Simulation summary

Q: What does r²SCAN+rVV10 give for LiLu₃SiS₇ (space group P6₃)?
A: The bulk modulus is 74 GPa.